Computed values

[r2SCAN with HSE06 band edges] FePS in P21/c, Br on S's site: zero phonon line (hole capture at charge 0) = 0.78 eV, relaxation energy (hole capture at charge 0) = 0.17 eV, mean phonon energy (hole capture at charge 0) = 40 meV, lower bound on the Huang Rhys factor (hole capture at charge 0) = 4.3, classical barrier to nonradiative capture (hole capture at charge 0) = 0.53 eV, emission peak if radiative (hole capture at charge 0) = 0.60 eV